Computed values

| crystal | case | method | remark | orders of magnitude by which uptake on Cu(111) is faster than on HfO$_2$ at 150 °C | orders of magnitude by which uptake on Cu(111) is faster than on HfO$_2$ at 250 °C | orders of magnitude by which uptake on Cu(111) is faster than on HfO$_2$ at 350 °C |
|---|---|---|---|---|---|---|
| clean Cu(111) vs. amorphous HfO$_2$ with 6.7 OH/nm² | initial uptake of (cyclopentadienyl)tris(dimethylamido)hafnium after the inhibitor bis(dimethylamino)dimethylsilane (100 Pa; a layer with a one-molecule gap in each cell wherever it stays), precursor gas at 10 Pa | transition-state theory on rev-vdW-DF2//r2SCAN+rVV10 (no better than guessing on published processes) | this method missed its lab check on sticking probabilities; first steps on ideal surfaces, not a film's selectivity; one patch of a glass that a learned potential made; this approach missed its lab check on selectivity; uptake on Cu(111) may be too high; uptake on HfO2 is rough | 2.2 | 2.7 | 3.0 |